According to r²SCAN, (111) cleavage through a layer of interstitial B in aluminum (Fm3̄m, No. 225) (B coverage 3.63 atoms nm⁻² or 1 per 4 primitive 1×1 cells, no net cell charge, cleavage through a 2.30 Å interlayer gap) (remark: not checked against measurements) has a change in rigid work of separation per B atom relative to the pure crystal of 0.87 eV, a theoretical cohesive strength for rigid-block separation of 15.1 GPa and a relative change in maximum cleavage stress compared with the pristine crystal of 10.9 %.